{"formula": "CH₃(ads) on Si-terminated t-WSi₂(112) (O precoverage = 12.9 nm⁻²)", "case": "cell cross-section 1.24 nm^2", "xc": "RPBE//rev-vdW-DF2", "remark": "the same calculation in rev-vdW-DF2 missed its lab check on clean surfaces; the surface itself rearranges; may include a further rebuilding of the surface", "ΔE_ads (negative for stable adsorption) [eV]": -1.96, "adsorption energy relative to that on the clean surface (positive = destabilized) [eV]": 0.58}